{"formula": "FeCo4Ni8", "sg": "C2/m", "case": "(100) surface, 11.6 Å film", "xc": "BEEF-vdW", "DOS within ~0.2 eV of E_F [states/eV per atom]": 1.163, "spin polarisation of the electronic states near the Fermi level [%]": -77.26, "maximum site-projected spin moment [Bohr magnetons]": 2.677}
{"formula": "Nb15In", "sg": "Pm-3m", "xc": "hybrid DFT (HSE06)", "DOS within ~0.4 eV of E_F [states/eV per atom]": 0.869}
{"formula": "Ga2AlNP2", "sg": "Cm", "case": "neutral Ga vacancy (site 1 of 4), 36-atom cell, from the pure elements", "xc": "DFT-PBEsol", "defect formation enthalpy ΔH_f [eV]": 0.74}
{"formula": "Au5 Cu1", "sg": "Cmmm, no. 65", "case": "(100) facet, 9.8 Å film", "xc": "r2SCAN+D3(BJ)-ATM", "remark": "doubtful", "DOS within ~0.2 eV of E_F [states/eV per atom]": 0.319}
{"formula": "Ba1 La2 Se3", "sg": "P-3m1, no. 164", "case": "(10-10) facet, 3.8 Å film", "xc": "AM05", "DOS within ~0.2 eV of E_F [states/eV per atom]": 0.833}
{"formula": "Ba1 Ge3 Pd1", "sg": "I4mm, no. 107", "case": "(100) facet, 4.5 Å film", "xc": "r2SCAN+SOC", "surface energy per unit area [J m⁻²]": 0.74}
{"formula": "Pd5Zn6", "sg": "C2/m", "case": "Ni substituting for Pd (site 3 of 3), 1 in 15", "xc": "DFT (r2SCAN)", "DOS within ~0.4 eV of E_F [states/eV per atom]": 0.298}
{"formula": "ordered AlP0.75As0.25", "sg": "P-4m2, no. 115", "case": "Si substitutional on Al (SiAl) (next to 4 P), 1 in 16", "xc": "DFT-PBEsol", "remark": "doubtful", "net magnetic moment of the simulation cell (spin only) [Bohr magnetons]": 0.159, "maximum site-projected spin moment [Bohr magnetons]": 0.016}